Calculated properties

According to r2SCAN, the (101̄0) surface of Cu1 In3 La3 Pt2 (space group P6̄2m, no. 189) (film thickness 20.0 Å) has a workfunction of 2.75 eV.

At the PET-MAD-S 1.6 (machine-learned potential) level, a substitutional silicon impurity at the carbon site (Si_C) (next to 3 Ta and 3 Ti) in Al1 C2 Ta1 Ti2 (space group P3̄m1, no. 164) (sublattice concentration 1/16) shows a substitution energy E_sub of 3.56 eV.

At the r2SCAN level, the (112̄0) surface of Ag2 Au3 In1 (space group P6̄m2, no. 187) (film thickness 4.4 Å) shows a γ_surf of 0.88 J m-2.

According to r2SCAN+SOC, a substitutional lead impurity at the indium site (Pb_In) in Au2 Bi1 In1 (space group Pmmn, no. 59) (sublattice concentration 1/8) has an electronic density of states near the Fermi level (within about 0.4 eV) of 0.372 states/eV per atom.

According to r2SCAN, a neutral Mg vacancy (next to 3 Ga, 1 Mg and 12 Zn) in Mg3Zn8Ga (space group Cm) (36-atom cell, from the pure elements) has a formation energy of 0.90 eV.

According to optB88-vdW, a neutral nitrogen vacancy (V_N) (site 2 of 3) in C3 Hf1 N3 Ti5 (space group P4mm, no. 99) (48-site supercell) has an electronic density of states near the Fermi level (within about 0.4 eV) of 0.322 states/eV per atom.

According to vdW-DF-cx, the (100) surface of LaIrPtSi2 (space group P4/nmm) (4.2 Å film) (remark: doubtful: it includes the strain energy of another functional's geometry) has a γ_surf of 1.93 J m-2.

At the B3PW91 level, Ba1 Ca4 Pb3 Te8 (space group I4/mmm, no. 139) (remark: doubtful: it includes the strain energy of another functional's geometry) shows a ΔE_mix vs. P4/mmm BaCaTe₂ and P4/mmm PbCaTe₂ of 6.888 meV per atom.